Calculated properties

r2SCAN with HSE06's shift predicts that amorphous Ge23P7Se39S31 (remark: a learned potential made the glass; this method failed a lab check: Tauc gap, between like materials) has a calculated Tauc gap of 1.97 eV.

r2SCAN with HSE06's shift predicts that melt-quenched amorphous Sb50Se50 (at.%) (remark: a learned potential made the glass; this method failed a lab check: Tauc gap, between like materials) has a calculated Tauc gap of 0.908 eV.

r2SCAN with HSE06's shift predicts that melt-quenched amorphous Ge30Te20S50 (at.%) (remark: a learned potential made the glass; this method failed a lab check: Tauc gap, between like materials) has a calculated Tauc gap of 1.32 eV.

r2SCAN with HSE06's shift predicts that melt-quenched amorphous (Al2O3)0.361(BaO)0.476(MgO)0.163 (remark: a learned potential made the glass) has a calculated Tauc gap of 4.99 eV and a refractive index at 633 nm of 1.713.

r2SCAN with HSE06's shift gives melt-quenched amorphous (Al2O3)0.389(ZrO2)0.542(TiO2)0.069 (remark: a learned potential made the glass) a calculated Tauc gap of 4.62 eV and a refractive index at 633 nm of 1.938.

r2SCAN with HSE06's shift predicts that amorphous Si65Ca35 oxide (remark: a learned potential made the glass) has a calculated Tauc gap of 6.38 eV and a refractive index at 633 nm of 1.577.

r2SCAN with HSE06's shift gives melt-quenched amorphous (SnO2)0.556(GeO2)0.333(Ga2O3)0.111 (remark: a learned potential made the glass) a calculated Tauc gap of 2.67 eV and a refractive index at 633 nm of 1.966.

r2SCAN with HSE06's shift predicts that melt-quenched amorphous (Al2O3)0.46(ZrO2)0.438(TiO2)0.102 (remark: a learned potential made the glass) has a calculated Tauc gap of 4.46 eV and a refractive index at 633 nm of 1.921.